Task: estimate the r2SCAN+rVV10 result for the reaction Si-O + HBr → Si-Br + H-O of one molecule with one Si-O bond in a-SiOₓ (x = 1.75, Si₄₀O₇₀ model) (for one representative 1.62 Å Si–O bond, attacked Si coordinated by 4 O, leaving O by 2 Si, Si–O–Si angle 127°) (remark: barely checked against measurements; the glass is a bond-switching model; probably about 0.2 eV too low, to judge by coupled cluster on molecules; the attacked bond doesn't fully break).
Answer: energy of the activated complex relative to the free gas and the bare glass 1.63 eV and ETS − E(lowest state of the molecule beside the bond) 1.78 eV

Q: What does rev-vdW-DF2 on r2SCAN+rVV10 geometries give for the reaction B-O + H2S → B-SH + H-O of one molecule with one B-O bond in borophosphosilicate glass with three B and two P to 14 Si (modelled as Si28B6P4O75) (at one 1.36 Å bond picked for a low product, with the attacked B bonded to 3 O, and the leaving O to 1 B and 1 Si at an angle of 149° to the bond) (remark: barely checked against measurements; the glass is a bond-switching model; probably about 0.2 eV too low, to judge by coupled cluster on molecules)?
A: The energy of the activated complex relative to the free gas and the bare glass is 1.40 eV and the ETS − E(lowest state of the molecule beside the bond) is 1.67 eV.